Formula  Symmetry  Case  Functional  Remark  Surface energy per unit area [J/m^2]
HgIn2TiS6  I41/amd, no. 141  (112) surface  r²SCAN+rVV10  -  0.43
NiCuGa3  P3m1, no. 156  (11-20) surface, treated as non-magnetic  r2SCAN  -  1.05
Nb3Mo2Si3C  P63/mcm  (21-30) surface  r2SCAN  -  2.44
Mn3Co2As5  P63/mmc, no. 194  (10-16) surface  r2SCAN  -  1.00
CdIn2GeN4  I-42m, no. 121  (110) surface  r2SCAN  -  1.59
Ir5Si4  P-1, no. 2  (100) surface  r2SCAN  -  1.53
LaPrNi8Ru2  C222, no. 21  (132) surface  r2SCAN  -  1.87
Pt3InN  Pm-3m, no. 221  (210) surface  r2SCAN  -  0.15
WO2  P21  (320) surface  r²SCAN+U  may be polar  1.76
LiGdHg10Se4S8  P1, no. 1  (001) surface  r²SCAN+rVV10  perhaps lowered by a distortion  0.39
La2Ni7Al3  P2/m, no. 10  (001) surface, treated as non-magnetic  r2SCAN  -  1.35
CuHg2InS4  Pmn21  (110) surface  r2SCAN  -  0.23
Ti4Tc4Si7  I4/mmm, no. 139  (301) surface  r2SCAN  -  2.03
Rb2Au  P-3m1, no. 164  (10-13) surface  r²SCAN+rVV10  -  0.19
Sc2Fe2RuAl  Cmcm, no. 63  (023) surface  r2SCAN  -  1.94
Be6BCl3F12  R-3m, no. 166  (10-11) surface  r2SCAN  -  0.37
Cu2AuO4  C2/c, no. 15  (100) surface  r²SCAN+U+rVV10  -  1.50
Mn3Al3Ge  P4/nmm  (001) surface  r2SCAN  -  1.24
CuMg2O3  Immm, no. 71  (101) surface  r²SCAN+U+rVV10  -  1.10
Hg2Nb2O7  Ima2  (112) surface  r2SCAN  -  0.94
Y3AlThGe3O14  R-3m, no. 166  (20-25) surface  r2SCAN  -  1.30
CsSiF5  R3m, no. 160  (11-20) surface  r²SCAN+rVV10  -  0.23
Tl3ScIn2Se6  P-3m1, no. 164  (0001) surface  r²SCAN+rVV10  may be polar  0.72
MgBeSi2N4  Pc, no. 7  (100) surface  r²SCAN+rVV10  -  2.46